Q: What does RPBE//rev-vdW-DF2 give for the Langmuir–Hinshelwood step cyclo[C(C(CH$_2$)(CH$_3$))CHCHC(CH$_3$)CHCH](a) + O(a) → cyclo[C(C(CH)(CH$_3$))CHCHC(CH$_3$)CHCH](a) + OH(a) over Ru(10-11)?
A: The activation barrier from the separately adsorbed reactants is 1.41 eV.

Task: estimate the optB88-vdW//rev-vdW-DF2 result for the surface reaction CH$_3$CCH$_2$(ads) + O(ads) → CH$_3$CCH(ads) + OH(ads) on Mo(110) (remark: the same calculation in rev-vdW-DF2 missed its lab check; a lower path, on which other bonds change too, may exist).
Answer: activation barrier from the separately adsorbed reactants 1.32 eV